DFT results

According to PBEsol, a CuInP2S6-type monolayer of CuAlP2Se6 (uniform polarization reversal at fixed lattice) (remark: not checked against measurements) has a switching barrier of 6.68 meV per 10-atom cell.